DFT results

compound & symmetry & method & result \\
\hline
TlPdRhF6 & P312 & r2SCAN meta-GGA & ΔE to next VB (same spin) 0.05 eV \\
C15H10F3N5O2 & P-1 & r²SCAN+rVV10 & effective mass of electrons (16° from the normal to the a–c plane) 2.5 m_0; electron effective mass at 15° from the a axis 4.7 m_0 \\
CaLaNi6Pt2B2 & P6/mmm & r2SCAN meta-GGA & mean Bader basin volume V_Bader of Ca 12.6 Å^3; mean Bader basin volume V_Bader of La 18.8 Å^3; mean Bader basin volume V_Bader of Ni 12.2 Å^3; mean Bader basin volume V_Bader of Pt 20.6 Å^3; mean Bader basin volume V_Bader of B 7.8 Å^3 \\
MoNiB & Pnma & r2SCAN meta-GGA & mean Bader basin volume V_Bader of Mo 12.3 Å^3; mean Bader basin volume V_Bader of Ni 9.8 Å^3; mean Bader basin volume V_Bader of B 8.5 Å^3 \\
Y2Ag2SeS3 & Cm & r²SCAN shifted to the HSE06 gap & refractive index n for 589 nm light polarised almost normal to the a–b plane 2.79; refractive index nb at 589 nm 2.85; n (λ = 589 nm, E at 6° to a) 2.88 \\
TiMn2C & P4/nmm & r2SCAN meta-GGA & modulus of rigidity 115 GPa; E-modulus 265 GPa; Poisson ratio 0.16; calculated density 5.83 g/cm3; B 128 GPa; universal anisotropy 0.21 \\
SrGaAl3 & I4mm & r2SCAN meta-GGA & Ga quadrupolar coupling constant CQ (absolute value) 3.44 MHz; highest zero-field quadrupole resonance frequency of the Ga nuclei 1.72 MHz \\
LiMn2(PO4)2 & P21 & HSE06 hybrid DFT & calculated electronic band gap 0.88 eV \\
ZrRuIrIn & F-43m & r2SCAN meta-GGA & wavelength of the dip in R(λ) 490 nm; reflectivity at the dip 42 % \\
Cr3Mn & Immm & r2SCAN meta-GGA & orbital-resolved DOS at EF for Cr 3d (eV⁻¹ per Cr atom) 0.47; orbital-resolved DOS at EF for Mn 3d (eV⁻¹ per Mn atom) 0.48 \\
NiGeSbO6 & P-31c & r²SCAN+U & principal EFG component Vzz at the Ni site 4.92 ×10²¹ V/m²; quadrupole asymmetry parameter for nickel 0.25; Ni quadrupolar coupling constant CQ (absolute value) 19.3 MHz; highest zero-field quadrupole resonance frequency of the Ni nuclei 9.74 MHz; principal EFG component Vzz at the Ge site -3.84 ×10²¹ V/m²; quadrupole asymmetry parameter for germanium 0.62 \\
CaInP & P4/nmm & r²SCAN+rVV10 & Bader partial charge averaged over Ca sites 1.45 e; Bader partial charge averaged over In sites 0.13 e; Bader partial charge averaged over P sites -1.58 e \\